First-principles data

| Crystal | System | Theory | Remark | Stable charge state with the Fermi level at the VBM of orthorhombic Hf$_{0.5}$Zr$_{0.5}$O$_2$ [e] | Stable charge state with the Fermi level at the CBM of orthorhombic Hf$_{0.5}$Zr$_{0.5}$O$_2$ [e] |
|---|---|---|---|---|---|
| O vacancy near the interface of orthorhombic Hf$_{0.5}$Zr$_{0.5}$O$_2$(100) on amorphous SiO$_2$ | 0.3 Å into the orthorhombic Hf0.5Zr0.5O2 from interface 1, at a site bonded to 1 Hf + 1 Si + 1 Zr | HISS | one site in one model; shallow levels aren't counted | 2 | -2 |